Q: What does r2SCAN+rVV10 give for 1T-HfSe2 (space group P-3m1) (+3% biaxial strain in the (0001) plane)?
A: The lowest Γ-point phonon frequency excluding acoustic modes (imaginary reported as negative) is 100.3 cm^-1.

Q: What does PET-OMat-S (machine-learned potential) give for a nanosheet of indium(II) sulfide (on the lattice of InSe)?
A: The lowest Γ-point phonon frequency excluding acoustic modes (imaginary reported as negative) is 41.81 cm^-1.